{"formula": "an O vacancy with added N near the interface of amorphous HfO2 on amorphous SiO2 (model 2)", "case": "0.3 Å into the amorphous HfO2 from interface 1", "xc": "HISS", "remark": "one site in one model; the glass itself may hold the carrier; the passivant doesn't stay bonded at the defect; includes a wider rearrangement of the stack; its depth differs with its charge; the same calculation in HSE06 missed its lab check", "(+5/+4) charge transition level above the a-HfO2 VBM [eV]": 0.97}